First-principles data

We ran GGA-PBEsol on a (311)-oriented surface of face-centered cubic Pt (thickness t = 7.1 Å) and found that its surface energy is 2.22 J/m2. In experiments on Pt (Fm-3m), the mean surface energy is 2.28 J/m² (at the melting point).
When the (101) surface of Ag3Cu2 in P4/nmm (8.4 Å film) is calculated with GGA-PBEsol, the surface energy is 1.38 J/m2.